## BaYAgSe$_3$ (space group Cmcm)
a search for surface states (r2SCAN+rVV10) results
remark: may differ on a face or cut of like energy
theoretical energy depth to which empty surface states extend into the bandgap: 0.00 eV
theoretical energy by which filled surface states extend into the bandgap: 0.00 eV
theoretical combined extension of occupied and unoccupied surface states into the gap: 0.00 eV

## Ga$_2$GeTe$_4$ (space group I$\bar{4}$)
a search for surface states (r2SCAN+rVV10) results
remark: a learned potential puts a cut that couldn't be used 0.19 J/m² lower; the crystal distorts in a learned potential; a narrow gap among heavy atoms, without spin-orbit coupling
theoretical energy depth to which empty surface states extend into the bandgap: 0.07 eV
theoretical energy by which filled surface states extend into the bandgap: 0.00 eV
theoretical combined extension of occupied and unoccupied surface states into the gap: 0.07 eV

## Zn2SnSiN4 (space group Pmn21)
a search for surface states (r2SCAN+rVV10) results
theoretical energy depth to which empty surface states extend into the bandgap: 0.00 eV
theoretical energy by which filled surface states extend into the bandgap: 0.17 eV
theoretical combined extension of occupied and unoccupied surface states into the gap: 0.17 eV

## wurtz-kesterite copper zinc silicon sulfide
a search for surface states (r2SCAN+rVV10) results
theoretical energy depth to which empty surface states extend into the bandgap: 0.00 eV
theoretical energy by which filled surface states extend into the bandgap: 0.12 eV
theoretical combined extension of occupied and unoccupied surface states into the gap: 0.12 eV

## chalcopyrite AIS (space group I$\bar{4}$2d)
a search for surface states (r2SCAN) results
remark: may differ on a face or cut of like energy
theoretical energy depth to which empty surface states extend into the bandgap: 0.00 eV
theoretical energy by which filled surface states extend into the bandgap: 0.00 eV
theoretical combined extension of occupied and unoccupied surface states into the gap: 0.00 eV

## Ag$_2$Al$_2$Te$_3$Se (space group C2)
a search for surface states (r2SCAN+rVV10) results
remark: may differ on a face or cut of like energy
theoretical energy depth to which empty surface states extend into the bandgap: 0.00 eV
theoretical energy by which filled surface states extend into the bandgap: 0.00 eV
theoretical combined extension of occupied and unoccupied surface states into the gap: 0.00 eV

## zinc diarsenide (ZnAs$_2$) (space group P2$_1$/c)
a search for surface states (r2SCAN) results
remark: may differ on a face or cut of like energy
theoretical energy depth to which empty surface states extend into the bandgap: 0.00 eV
theoretical energy by which filled surface states extend into the bandgap: 0.00 eV
theoretical combined extension of occupied and unoccupied surface states into the gap: 0.00 eV

## scheelite-type silver pertechnetate (space group I4$_1$/a)
a search for surface states (r2SCAN) results
remark: may differ on a face or cut of like energy
theoretical energy depth to which empty surface states extend into the bandgap: 0.00 eV
theoretical energy by which filled surface states extend into the bandgap: 0.06 eV
theoretical combined extension of occupied and unoccupied surface states into the gap: 0.06 eV

## beta-bismuth tetratitanate
a search for surface states (r2SCAN) results
theoretical energy depth to which empty surface states extend into the bandgap: 0.00 eV
theoretical energy by which filled surface states extend into the bandgap: 0.00 eV
theoretical combined extension of occupied and unoccupied surface states into the gap: 0.00 eV

## CuN3 (space group I41/amd)
a search for surface states (r2SCAN+rVV10) results
theoretical energy depth to which empty surface states extend into the bandgap: 0.00 eV
theoretical energy by which filled surface states extend into the bandgap: 0.07 eV
theoretical combined extension of occupied and unoccupied surface states into the gap: 0.07 eV

## ordered Mg$_{0.25}$Zn$_{0.75}$O (space group Cm)
a search for surface states (r2SCAN) results
theoretical energy depth to which empty surface states extend into the bandgap: 0.00 eV
theoretical energy by which filled surface states extend into the bandgap: 0.20 eV
theoretical combined extension of occupied and unoccupied surface states into the gap: 0.20 eV

## double perovskite barium magnesium tungstate
a search for surface states (r2SCAN) results
remark: may differ on a face or cut of like energy
theoretical energy depth to which empty surface states extend into the bandgap: 0.00 eV
theoretical energy by which filled surface states extend into the bandgap: 0.45 eV
theoretical combined extension of occupied and unoccupied surface states into the gap: 0.45 eV